Calculated properties

compound  system  method  remark  result
single gas-phase pair of neutral Hf and Au atoms  lowest electronic state found, relative to the separate atoms  scalar-relativistic MP2  not checked against measurements; lacks spin-orbit coupling, which matters here  interaction energy at a separation of 1.1 Å 181.9 eV; interaction energy at a separation of 1.2 Å 113.2 eV; interaction energy at a separation of 1.3 Å 70.83 eV; interaction energy at a separation of 1.4 Å 44.19 eV; interaction energy at a separation of 1.6 Å 16.40 eV; interaction energy at a separation of 1.8 Å 4.469 eV
an isolated pair of neutral Ge and Cs atoms  lowest electronic state found, relative to the separate atoms  scalar-relativistic LDA  not checked against measurements  interaction energy at a separation of 1.3 Å 61.89 eV; interaction energy at a separation of 1.4 Å 42.45 eV; interaction energy at a separation of 1.5 Å 29.00 eV; interaction energy at a separation of 1.6 Å 19.68 eV; interaction energy at a separation of 1.8 Å 8.748 eV; interaction energy at a separation of 2 Å 3.482 eV
single gas-phase pair of neutral Ge and Xe atoms  lowest electronic state found, relative to the separate atoms  scalar-relativistic LDA  not checked against measurements  interaction energy at a separation of 2.2 Å 1.366 eV; interaction energy at a separation of 2.4 Å 0.233 eV; interaction energy at a separation of 2.6 Å -0.245 eV; interaction energy at a separation of 2.8 Å -0.402 eV; interaction energy at a separation of 3 Å -0.408 eV
single gas-phase pair of neutral He and Y atoms  lowest electronic state found, relative to the separate atoms  scalar-relativistic r2SCAN  not checked against measurements  interaction energy at a separation of 1.3 Å 7.319 eV; interaction energy at a separation of 1.4 Å 4.912 eV; interaction energy at a separation of 1.5 Å 3.292 eV; interaction energy at a separation of 1.6 Å 2.217 eV; interaction energy at a separation of 1.8 Å 1.057 eV; interaction energy at a separation of 2 Å 0.574 eV
single gas-phase pair of neutral Re and Pt atoms  lowest electronic state found, relative to the separate atoms  scalar-relativistic CCSD(T)  not checked against measurements; lacks spin-orbit coupling, which matters here; less sure, as one determinant describes the pair poorly  interaction energy at a separation of 2.2 Å -2.855 eV
single gas-phase pair of neutral Br and La atoms  lowest electronic state found, relative to the separate atoms  scalar-relativistic MP2  not checked against measurements  interaction energy at a separation of 1.8 Å 8.452 eV; interaction energy at a separation of 2 Å 0.898 eV; interaction energy at a separation of 2.2 Å -2.712 eV; interaction energy at a separation of 2.4 Å -4.264 eV
single gas-phase pair of neutral Zn and Te atoms  lowest electronic state found, relative to the separate atoms  scalar-relativistic PBE0  not checked against measurements  interaction energy at a separation of 1.3 Å 41.43 eV; interaction energy at a separation of 1.4 Å 26.50 eV; interaction energy at a separation of 1.5 Å 16.79 eV; interaction energy at a separation of 1.6 Å 10.37 eV; interaction energy at a separation of 1.8 Å 3.297 eV; interaction energy at a separation of 2 Å 0.316 eV
an isolated pair of neutral Rb and Te atoms  lowest electronic state found, relative to the separate atoms  scalar-relativistic r2SCAN  not checked against measurements  interaction energy at a separation of 2.2 Å 2.032 eV; interaction energy at a separation of 2.4 Å -0.122 eV; interaction energy at a separation of 2.6 Å -1.262 eV
single gas-phase pair of neutral Ge and Ru atoms  lowest electronic state found, relative to the separate atoms  scalar-relativistic Hartree-Fock  not checked against measurements  interaction energy at a separation of 0.7 Å 641.0 eV; interaction energy at a separation of 0.8 Å 389.9 eV; interaction energy at a separation of 0.9 Å 246.3 eV; interaction energy at a separation of 1 Å 157.7 eV; interaction energy at a separation of 1.1 Å 101.8 eV; interaction energy at a separation of 1.2 Å 65.29 eV
single gas-phase pair of neutral Ar and Cs atoms  lowest electronic state found, relative to the separate atoms  scalar-relativistic LDA  not checked against measurements  interaction energy at a separation of 0.25 Å 10119.4 eV; interaction energy at a separation of 0.3 Å 6633.5 eV; interaction energy at a separation of 0.35 Å 4471.6 eV; interaction energy at a separation of 0.4 Å 3141.5 eV; interaction energy at a separation of 0.45 Å 2289.6 eV; interaction energy at a separation of 0.5 Å 1718.8 eV
an isolated pair of neutral Sc and Cr atoms  lowest electronic state found, relative to the separate atoms  scalar-relativistic CCSD(T)  not checked against measurements; less sure, as one determinant describes the pair poorly  interaction energy at a separation of 1.5 Å 4.169 eV; interaction energy at a separation of 1.6 Å 2.156 eV
single gas-phase pair of neutral Li and Sc atoms  lowest electronic state found, relative to the separate atoms  scalar-relativistic r2SCAN  not checked against measurements  interaction energy at a separation of 0.07 Å 8111.1 eV; interaction energy at a separation of 0.1 Å 4818.3 eV; interaction energy at a separation of 0.125 Å 3404.1 eV; interaction energy at a separation of 0.15 Å 2534.2 eV; interaction energy at a separation of 0.2 Å 1547.2 eV; interaction energy at a separation of 0.25 Å 1009.6 eV
single gas-phase pair of neutral Y and Ba atoms  lowest electronic state found, relative to the separate atoms  scalar-relativistic LDA  not checked against measurements  interaction energy at a separation of 2.4 Å 0.179 eV; interaction energy at a separation of 2.6 Å -0.601 eV; interaction energy at a separation of 2.8 Å -0.945 eV
single gas-phase pair of neutral Al and Bi atoms  lowest electronic state found, relative to the separate atoms  scalar-relativistic Hartree-Fock  not checked against measurements  interaction energy at a separation of 0.25 Å 10125.9 eV; interaction energy at a separation of 0.3 Å 6521.6 eV; interaction energy at a separation of 0.35 Å 4418.5 eV; interaction energy at a separation of 0.4 Å 3098.5 eV; interaction energy at a separation of 0.45 Å 2219.3 eV; interaction energy at a separation of 0.5 Å 1621.3 eV
single gas-phase pair of neutral Mo and La atoms  lowest electronic state found, relative to the separate atoms  scalar-relativistic PBE0  not checked against measurements  interaction energy at a separation of 0.8 Å 639.7 eV; interaction energy at a separation of 0.9 Å 404.6 eV; interaction energy at a separation of 1 Å 258.3 eV; interaction energy at a separation of 1.1 Å 163.3 eV; interaction energy at a separation of 1.2 Å 103.6 eV; interaction energy at a separation of 1.3 Å 64.97 eV
single gas-phase pair of neutral Si and Y atoms  lowest electronic state found, relative to the separate atoms  scalar-relativistic LDA  not checked against measurements  interaction energy at a separation of 1.8 Å 1.166 eV; interaction energy at a separation of 2 Å -1.527 eV; interaction energy at a separation of 2.2 Å -2.602 eV
single gas-phase pair of neutral Kr and Rh atoms  lowest electronic state found, relative to the separate atoms  scalar-relativistic PBE0  not checked against measurements  interaction energy at a separation of 2.2 Å 0.527 eV; interaction energy at a separation of 2.4 Å 0.184 eV; interaction energy at a separation of 2.6 Å 0.139 eV; interaction energy at a separation of 2.8 Å 0.119 eV; interaction energy at a separation of 3 Å 0.054 eV
single gas-phase pair of neutral Xe and Lu atoms  lowest electronic state found, relative to the separate atoms  scalar-relativistic MP2  not checked against measurements  interaction energy at a separation of 0.4 Å 8313.1 eV; interaction energy at a separation of 0.8 Å 747.6 eV; interaction energy at a separation of 0.9 Å 464.9 eV; interaction energy at a separation of 1 Å 302.2 eV; interaction energy at a separation of 1.1 Å 201.7 eV; interaction energy at a separation of 1.2 Å 136.2 eV
single gas-phase pair of neutral Ni and Ge atoms  lowest electronic state found, relative to the separate atoms  scalar-relativistic LDA  not checked against measurements  interaction energy at a separation of 0.25 Å 9253.3 eV; interaction energy at a separation of 0.3 Å 6043.4 eV; interaction energy at a separation of 0.35 Å 4088.4 eV; interaction energy at a separation of 0.4 Å 2751.2 eV; interaction energy at a separation of 0.45 Å 1912.3 eV; interaction energy at a separation of 0.5 Å 1375.5 eV
single gas-phase pair of neutral V and Rh atoms  lowest electronic state found, relative to the separate atoms  scalar-relativistic r2SCAN  not checked against measurements  interaction energy at a separation of 0.25 Å 10581.0 eV; interaction energy at a separation of 0.3 Å 6939.2 eV; interaction energy at a separation of 0.35 Å 4643.8 eV; interaction energy at a separation of 0.4 Å 3241.5 eV; interaction energy at a separation of 0.45 Å 2329.3 eV; interaction energy at a separation of 0.5 Å 1713.1 eV
single gas-phase pair of neutral Ca and Co atoms  lowest electronic state found, relative to the separate atoms  scalar-relativistic Hartree-Fock  not checked against measurements  interaction energy at a separation of 1.1 Å 44.02 eV; interaction energy at a separation of 1.2 Å 29.92 eV; interaction energy at a separation of 1.3 Å 21.27 eV; interaction energy at a separation of 1.4 Å 15.71 eV; interaction energy at a separation of 1.5 Å 11.88 eV; interaction energy at a separation of 1.6 Å 9.287 eV
single gas-phase pair of neutral Be and Ta atoms  lowest electronic state found, relative to the separate atoms  scalar-relativistic ωB97M-V  not checked against measurements  interaction energy at a separation of 0.45 Å 642.2 eV; interaction energy at a separation of 0.5 Å 468.5 eV; interaction energy at a separation of 0.6 Å 264.6 eV
an isolated pair of neutral Ne and Br atoms  lowest electronic state found, relative to the separate atoms  scalar-relativistic CCSD(T)  not checked against measurements  interaction energy at a separation of 2.8 Å 0.054 eV
an isolated pair of neutral S and Sc atoms  lowest electronic state found, relative to the separate atoms  scalar-relativistic CCSD(T)  not checked against measurements; less sure, as one determinant describes the pair poorly  interaction energy at a separation of 1.1 Å 48.30 eV; interaction energy at a separation of 1.4 Å 12.28 eV
an isolated pair of neutral He and Ag atoms  lowest electronic state found, relative to the separate atoms  scalar-relativistic r2SCAN  not checked against measurements  interaction energy at a separation of 0.7 Å 70.84 eV; interaction energy at a separation of 0.8 Å 43.95 eV; interaction energy at a separation of 0.9 Å 27.70 eV; interaction energy at a separation of 1 Å 17.55 eV; interaction energy at a separation of 1.1 Å 11.17 eV; interaction energy at a separation of 1.2 Å 7.172 eV
single gas-phase pair of neutral Nb and Rh atoms  lowest electronic state found, relative to the separate atoms  scalar-relativistic MP2  not checked against measurements  interaction energy at a separation of 0.45 Å 3678.2 eV; interaction energy at a separation of 0.5 Å 2666.7 eV; interaction energy at a separation of 0.6 Å 1513.4 eV; interaction energy at a separation of 0.7 Å 898.8 eV; interaction energy at a separation of 0.8 Å 527.9 eV; interaction energy at a separation of 0.9 Å 307.3 eV
single gas-phase pair of neutral Zr and I atoms  lowest electronic state found, relative to the separate atoms  scalar-relativistic PBE0  not checked against measurements  interaction energy at a separation of 0.35 Å 8299.3 eV; interaction energy at a separation of 0.4 Å 5691.2 eV; interaction energy at a separation of 0.45 Å 4077.2 eV; interaction energy at a separation of 0.5 Å 3032.6 eV; interaction energy at a separation of 0.6 Å 1755.6 eV; interaction energy at a separation of 0.7 Å 1029.7 eV
single gas-phase pair of neutral P and Co atoms  lowest electronic state found, relative to the separate atoms  scalar-relativistic PBE0  not checked against measurements  interaction energy at a separation of 0.5 Å 794.5 eV; interaction energy at a separation of 0.6 Å 459.0 eV; interaction energy at a separation of 0.7 Å 269.3 eV; interaction energy at a separation of 0.8 Å 153.2 eV; interaction energy at a separation of 0.9 Å 88.46 eV; interaction energy at a separation of 1 Å 52.89 eV
single gas-phase pair of neutral Cr and La atoms  lowest electronic state found, relative to the separate atoms  scalar-relativistic MP2  not checked against measurements; less sure, as one determinant describes the pair poorly; far from CCSD(T), as second order isn't enough  interaction energy at a separation of 1.6 Å 4.277 eV
an isolated pair of neutral Co and Sb atoms  lowest electronic state found, relative to the separate atoms  scalar-relativistic r2SCAN  not checked against measurements; r2SCAN's free Co atom has a configuration that isn't the lowest in CCSD(T)  interaction energy at a separation of 1.6 Å 9.057 eV; interaction energy at a separation of 1.8 Å 1.965 eV; interaction energy at a separation of 2 Å -0.886 eV; interaction energy at a separation of 2.2 Å -1.910 eV
single gas-phase pair of neutral S and Br atoms  lowest electronic state found, relative to the separate atoms  scalar-relativistic r2SCAN  not checked against measurements  interaction energy at a separation of 0.2 Å 10457.6 eV; interaction energy at a separation of 0.25 Å 6433.6 eV; interaction energy at a separation of 0.3 Å 4173.7 eV; interaction energy at a separation of 0.35 Å 2852.8 eV; interaction energy at a separation of 0.4 Å 2043.8 eV; interaction energy at a separation of 0.45 Å 1512.8 eV
single gas-phase pair of neutral Ag and La atoms  lowest electronic state found, relative to the separate atoms  scalar-relativistic LDA  not checked against measurements  interaction energy at a separation of 1.4 Å 42.11 eV; interaction energy at a separation of 1.5 Å 26.73 eV; interaction energy at a separation of 1.6 Å 16.72 eV; interaction energy at a separation of 1.8 Å 5.856 eV; interaction energy at a separation of 2 Å 1.112 eV; interaction energy at a separation of 2.2 Å -1.066 eV